Computed values

CrIr3 in Pm-3m, cubic by PBEsol+DMFT => max. long-lived d moment (PM state) 1.088 Bohr magnetons, max. instantaneous d moment 2.308 Bohr magnetons, ratio of the quasiparticle effective mass to the band mass 1.784
MnGa2Sn6 in P-62m, hexagonal by PBEsol+DMFT (remark: not the ground state) => max. long-lived d moment (PM state) 3.008 Bohr magnetons, max. instantaneous d moment 3.287 Bohr magnetons
MnCo2Pb3 in Cmmm, orthorhombic by PBEsol+DMFT => max. long-lived d moment (PM state) 3.416 Bohr magnetons, max. instantaneous d moment 3.578 Bohr magnetons
ordered W0.5Mo0.5Si in Imm2, orthorhombic by PBEsol+DMFT => max. long-lived d moment (PM state) 0.021 Bohr magnetons, max. instantaneous d moment 1.709 Bohr magnetons, ratio of the quasiparticle effective mass to the band mass 1.052
rhombohedral LaFeO3 in R-3c, rhombohedral by PBEsol+DMFT => max. long-lived d moment (PM state) 4.637 Bohr magnetons, max. instantaneous d moment 4.670 Bohr magnetons
NiIr2 in P-3m1, trigonal by PBEsol+DMFT => max. long-lived d moment (PM state) 0.162 Bohr magnetons, max. instantaneous d moment 1.050 Bohr magnetons, ratio of the quasiparticle effective mass to the band mass 1.281
ordered W0.5Mo0.5Si1.75Ge0.25 in I4mm, tetragonal by PBEsol+DMFT => max. long-lived d moment (PM state) 0.000 Bohr magnetons, max. instantaneous d moment 1.669 Bohr magnetons, ratio of the quasiparticle effective mass to the band mass 1.030
KFeO3 in R3, rhombohedral by PBEsol+DMFT => max. long-lived d moment (PM state) 2.813 Bohr magnetons, max. instantaneous d moment 3.088 Bohr magnetons
V4SiC2P in P-6m2, hexagonal by PBEsol+DMFT => max. long-lived d moment (PM state) 0.141 Bohr magnetons, max. instantaneous d moment 1.769 Bohr magnetons, ratio of the quasiparticle effective mass to the band mass 1.176
W2Ru in P4/mmm, tetragonal, on the lattice of Ta2Ru by PBEsol+DMFT => max. long-lived d moment (PM state) 0.284 Bohr magnetons, max. instantaneous d moment 1.576 Bohr magnetons, ratio of the quasiparticle effective mass to the band mass 1.169
Hf2TiS6 in P-3m1 by PBEsol+DMFT => max. long-lived d moment (PM state) 0.000 Bohr magnetons, max. instantaneous d moment 1.420 Bohr magnetons
TaRh2 in Cmcm, orthorhombic, on the lattice of TaPt2 by PBEsol+DMFT => max. long-lived d moment (PM state) 0.082 Bohr magnetons, max. instantaneous d moment 1.258 Bohr magnetons, ratio of the quasiparticle effective mass to the band mass 1.113
Mn2ZnGaGe2 in Cmcm, orthorhombic by PBEsol+DMFT => max. long-lived d moment (PM state) 2.314 Bohr magnetons, max. instantaneous d moment 2.818 Bohr magnetons
FeAl in Pm-3m by PBEsol+DMFT => max. long-lived d moment (PM state) 0.592 Bohr magnetons, max. instantaneous d moment 1.730 Bohr magnetons, ratio of the quasiparticle effective mass to the band mass 1.721
HfTaMo2 in Fm-3m by PBEsol+DMFT => max. long-lived d moment (PM state) 0.164 Bohr magnetons, max. instantaneous d moment 1.760 Bohr magnetons, ratio of the quasiparticle effective mass to the band mass 1.102
LaYPd2 in Fm-3m, cubic, on the lattice of LaYAg2 by PBEsol+DMFT => max. long-lived d moment (PM state) 0.013 Bohr magnetons, max. instantaneous d moment 0.714 Bohr magnetons, ratio of the quasiparticle effective mass to the band mass 1.007
MgLaNi2P2 in P-3m1, trigonal, -1.5% biaxial strain in the (11-20) plane, other dimensions held by PBEsol+DMFT => max. long-lived d moment (PM state) 0.065 Bohr magnetons, max. instantaneous d moment 0.945 Bohr magnetons, ratio of the quasiparticle effective mass to the band mass 1.192
ThCr2Si2-type LaNi2As2, +1.5% biaxial strain in the (001) plane by PBEsol+DMFT => max. long-lived d moment (PM state) 0.036 Bohr magnetons, max. instantaneous d moment 0.974 Bohr magnetons, ratio of the quasiparticle effective mass to the band mass 1.206
Fe5Rh in C2/m, monoclinic by PBEsol+DMFT => max. long-lived d moment (PM state) 2.274 Bohr magnetons, max. instantaneous d moment 2.615 Bohr magnetons
ZrV2S3Se3 in P3m1, trigonal by PBEsol+DMFT => max. long-lived d moment (PM state) 0.884 Bohr magnetons, max. instantaneous d moment 1.954 Bohr magnetons, ratio of the quasiparticle effective mass to the band mass 1.769
CoSn2 in I4/mcm, tetragonal, -3% uniaxial strain along [110] by PBEsol+DMFT => max. long-lived d moment (PM state) 0.165 Bohr magnetons, max. instantaneous d moment 1.380 Bohr magnetons, ratio of the quasiparticle effective mass to the band mass 1.337
Sc3Co2Ga in P4/mmm, tetragonal, -2.4% uniaxial strain along [001] by PBEsol+DMFT => max. long-lived d moment (PM state) 0.362 Bohr magnetons, max. instantaneous d moment 1.462 Bohr magnetons, ratio of the quasiparticle effective mass to the band mass 1.551
BaPdO3 in P6_322, hexagonal by PBEsol+DMFT => max. long-lived d moment (PM state) 0.029 Bohr magnetons, max. instantaneous d moment 1.112 Bohr magnetons
CuZnSn2O6 in R3, rhombohedral by PBEsol+DMFT => max. long-lived d moment (PM state) 0.930 Bohr magnetons, max. instantaneous d moment 0.969 Bohr magnetons
BaFeRhP2 in I-4m2, tetragonal, -0.5% uniaxial strain along [001] by PBEsol+DMFT => max. long-lived d moment (PM state) 0.197 Bohr magnetons, max. instantaneous d moment 1.754 Bohr magnetons, ratio of the quasiparticle effective mass to the band mass 1.218
Rb2PdF3I in Amm2, orthorhombic by PBEsol+DMFT => max. long-lived d moment (PM state) 0.004 Bohr magnetons, max. instantaneous d moment 0.809 Bohr magnetons
CoPd5 in P-62m, +1.5% biaxial strain in the (10-10) plane by PBEsol+DMFT => max. long-lived d moment (PM state) 1.952 Bohr magnetons, max. instantaneous d moment 2.070 Bohr magnetons, ratio of the quasiparticle effective mass to the band mass 2.280
NiCuAg3 in Cm, monoclinic, at 16 GPa by PBEsol+DMFT => max. long-lived d moment (PM state) 0.199 Bohr magnetons, max. instantaneous d moment 0.957 Bohr magnetons, ratio of the quasiparticle effective mass to the band mass 1.534
LaPdNi4 in Cmmm, orthorhombic by PBEsol+DMFT => max. long-lived d moment (PM state) 0.259 Bohr magnetons, max. instantaneous d moment 1.035 Bohr magnetons, ratio of the quasiparticle effective mass to the band mass 2.004
TiNi2 in Fd-3m, -0.8% uniaxial strain along [001] by PBEsol+DMFT => max. long-lived d moment (PM state) 0.272 Bohr magnetons, max. instantaneous d moment 1.655 Bohr magnetons, ratio of the quasiparticle effective mass to the band mass 1.346
MgTiIrGa in F-43m, cubic, -1% uniaxial strain along [111] by PBEsol+DMFT => max. long-lived d moment (PM state) 0.000 Bohr magnetons, max. instantaneous d moment 1.628 Bohr magnetons
V3CN2 in Immm by PBEsol+DMFT => max. long-lived d moment (PM state) 0.308 Bohr magnetons, max. instantaneous d moment 1.756 Bohr magnetons, ratio of the quasiparticle effective mass to the band mass 1.398